DFT results

Task: estimate the Boltzmann equation in PET-MAD, on a structure that the potential relaxed and DFT didn't, with Mg's mass set to 108 result for MgBeSe2 (I-42d) (temperature: 300, mass of: Mg, mass: 108.0).
Answer: orientationally averaged κph at room temperature from the BTE with a machine-learned force field and an artificial mass for one element 10.08 W/(m·K), phonon thermal conductivity κph in the best heat-conducting direction at room temperature with the mass of one atomic species altered (Boltzmann transport, machine learning interatomic potential) 10.78 W/(m·K), smallest eigenvalue of κ_lat (MLIP, phonon BTE, T = 300 K, one element's mass altered) 8.70 W/(m·K), ratio of maximum to minimum directional lattice thermal conductivity at room temperature from the Boltzmann transport equation with a machine learning potential and a modified atomic mass for one element 1.24, average isotopically pure lattice thermal conductivity at room temperature (BTE, machine-learning potential, atomic mass of one element changed) 10.79 W/(m·K) and mean relative phonon linewidth at room temperature (BTE, machine-learning potential, one element's mass changed) 0.60 %